Formula; Space group; Case; Method; Remark; Result
LaGa2Si2; P-3m1; -; LDA; doubtful: it includes the strain energy of another functional's geometry; formation energy from the elements -0.36 eV per atom
Fe2Ir; C2/m; (100) face, 8.3 Å film; HSE06; doubtful: it includes the strain energy of another functional's geometry; E_surf 2.60 J/m^2